| crystal | space group | case | method | mean atomic volume [Å³ per atom] |
|---|---|---|---|---|
| L12 FePd3 | Pm-3m | - | EAM (force field) | 14.0 |
| LaTaN2O | Fmmm | +2% uniaxial strain along [010] | PET-MAD-S 1.6 (machine-learned potential) | 13.2 |
| Sn2Si3Ge5 | R3m, #160 | - | DFT-PBEsol | 24.0 |
| In2SeS | R3m, #160 | +1.5% axial strain in the [0001] direction | DFT (LDA) | 26.4 |
| HfSiC2 | R3m, #160 | (0001) biaxial strain, ε = -1.5% | DFT-PBEsol | 12.7 |
| BaAl2HfO6 | R32 | - | r2SCAN+D3(BJ)-ATM | 10.7 |
| Sb2SSeI2 | Pmn21 | - | PBE+D3(BJ) | 29.8 |
| NiIrCoRuSi8 | Pmm2, #25 | - | DFT-PBEsol | 13.8 |